compound	symmetry	method	bandwidth of hyperbolic dispersion [eV]	average interband ε₂ between 800 and 2500 nm
BaZn3Ga4	P4/mmm	DFT (r2SCAN)	0.00	43
Zn₁₀Mg₂Y	Fmmm	DFT (r2SCAN)	0.00	54
In₃ZnSc₄	P4/mmm	DFT (r2SCAN)	0.00	32
Zn11GaSn	C2/m	DFT (r2SCAN)	0.00	127